Compound; Symmetry; System; Functional; Remark; Result
Si–Si bond scission by HF2⁻ in water for the silicon model cluster Si(OH)2F–SiH3; -; 3 added explicit waters, c(etchant) = 1 mol/L, along the associative path; DLPNO-CCSD(T)/CBS//B3LYP-D4 plus ωB97M-V/SMD solvation; this method missed its lab check; "Gibbs energy of the reactant complex relative to the separated reactants (25 °C) 13.0 kJ/mol; Gibbs energy of the first transition state relative to the separated reactants (Si-F forms, 25 °C) 29.5 kJ/mol; Gibbs energy of the first intermediate relative to the separated reactants (adduct, 25 °C) 13.2 kJ/mol; Gibbs energy of the second transition state relative to the separated reactants (Si-Si breaks, 25 °C) 68.8 kJ/mol; Gibbs energy of the second intermediate relative to the separated reactants (with the bond broken and a new group on the center, 25 °C) 41.6 kJ/mol; Gibbs energy of the product complex relative to the separated reactants (25 °C) -128.9 kJ/mol"
a-ZrO2/a-Al2O3 stack; -; "O atom (bonded to 2 Al at 1.73 to 1.76 Å with an angle of 115°; 3.3 Å from the defect's centre; 4.7 Å into the amorphous Al2O3 from the interface) at an O vacancy (charge 0; 5.2 Å into the amorphous Al2O3 from the interface) in a stack"; HSE06 ΔSCF; "atoms' shifts narrowly missed their lab check; one small model of the interface; includes this model's interface dipole"; core-level O 1s binding-energy shift (relative to the mean line inside the amorphous ZrO2 without the defect) 0.25 eV
[Zn(NH3)4]²⁺ + NH3 = [Zn(NH3)5]²⁺ (aqueous); -; -; PBE0-D3(BJ)/SMD//B3LYP-D4 with 12 explicit outer waters; "the same calculation in ωB97M-V/SMD missed its lab check; the method's mean absolute error on like measurements is 2.2 log units"; log10 of the binding constant at 25 °C 0.5
wurtzite InN; P63mc; Sb on In's site, with the pure elements as reservoirs; r2SCAN with HSE06 band edges; "an unsure finite-size correction; not checked against measurements"; "formation energy with Fermi level in mid gap -0.94 eV; most stable charge with Fermi level in mid gap 2 e"
homogeneous gas reaction in which Ru(CO)3 oxidatively adds CH4 to afford RuH(CH3)(CO)3; -; -; ωB97M-V//ωB97X-D3(BJ); -; "Eckart tunneling factor at the highest transition state (100 °C) 1; Eckart tunneling factor at the highest transition state (200 °C) 1; Eckart tunneling factor at the highest transition state (300 °C) 1; Eckart tunneling factor at the highest transition state (400 °C) 1"
Co-doped, O-deficient tetragonal Hf0.5Zr0.5O2 (P42/nmc) with Co on 3.12% of cation sites and compensating vacancies on 1.56% of O sites; -; fully relaxed, single Zr16Hf15CoO63 SQS; r2SCAN; the same calculation in r2SCAN+rVV10 missed its lab check; energy relative to the polar Pca21 phase 40.3 meV per formula unit
quartz (SiO2); No. 154; arsenic substituting for silicon complexed with arsenic substituting for silicon, charge +1, spin 1/2, about C1 symmetry, nucleus: O with 1 Si at 1.66 Å and 1 As at 1.68 Å, 4.41 Å from the atom with the most spin; DD-PBE0 on HSE06 geometries; this charge is never the stable one; "isotropic ¹⁷O hyperfine coupling a -5.67 MHz; axial ¹⁷O hyperfine coupling b (A∥ = a + 2b) -2.43 MHz; quadrupole coupling eQVzz/h of ¹⁷O -8.59 MHz; net spin on the atom (in its Voronoi cell) 0.012 electrons"
gaseous Ga(OEt)⁺; -; doublet, cation of: ethoxogallium; ωB97X-D3(BJ); -; Ga-O distance 2.219 Å